| Formula | Symmetry | System | Theory | Remark | Result |
|---|---|---|---|---|---|
| monoclinic HfO2 | P21/c | S on O's site next to W on Hf's site, charge +2, on the O site with 3 Hf at 2.04 to 2.14 Å | r²SCAN | - | Bader charge of Hf (one atom 3.3 Å from the defect's centre) 2.66 e; Bader charge of O (mean over 3 atoms 3.4 Å from the defect's centre) -1.35 e; Bader charge of Hf (one atom 3.4 Å from the defect's centre) 2.57 e; Bader charge of O (mean over 2 atoms 3.8 Å from the defect's centre) -1.29 e; Bader charge of Hf (one atom 4.3 Å from the defect's centre) 2.67 e |
| monoclinic HfO2(010) between TiN(001) electrodes with 3.7 more O per nm² | - | Hf atom (bonded to 7 O at 2.15 to 2.28 Å and 1 N at 2.19 Å; bonded to the added N; 3.1 Å into the monoclinic HfO2(010) from the electrode's outer plane) at N on O's site (2.1 Å into the monoclinic HfO2(010) from the electrode's outer plane) in a stack | r²SCAN | one small model of the interface | Bader charge of Hf (ground state) 2.70 e; gain of electrons on the atom with a core hole (in the bands within about 1 eV of the Fermi level) 0.31 |
| an extra Hf atom in amorphous Cu50Zr50 | - | relaxed from the largest voids, mean over sites | r²SCAN | a learned potential made the glass | Bader charge of Hf (at rest) 0.61 e; Bader volume of Hf (at rest) 18.8 Å³; magnetic moment of Hf (at rest) 0 μB; distance from Hf to its nearest atom (at rest) 2.62 Å |